[rev-vdW-DF2] hydroxylated α-cristobalite SiO2(101) (single silanols, 4.9 OH/nm²), band of the antisymmetric deformation of CH3 bonded to C (6 modes per cell) at the reacting site after the step O-HfCl3* + tBuOH → O-HfCl2(OtBu)* + HCl (earlier: HfCl4 binds at O-H and loses Cl as HCl), slab model with a cell area of 1.6 nm² (remark: not checked against measurements; the product may have lower forms): absolute IR intensity A per cell (E-field perpendicular to the surface) = 7.0 km/mol